First-principles data

amorphous Mg0.5Zr0.5O1.5
functional: r2SCAN+rVV10
remark: a learned potential made the glass; this method failed its lab check; its conductivities tend to be low
Allen-Feldman thermal conductivity at 300 K: 1.12 W/(m K)
thermal diffusivity at 300 K: 0.429 mm²/s

amorphous Hf61La23Si16 oxide
functional: r2SCAN+rVV10
remark: a learned potential made the glass
density: 7.541 g/cm³
Young's modulus: 112.877 GPa
mean coordination of the cations: 6.106
mean bond length: 2.164 Å
formation energy: -3.634 eV/atom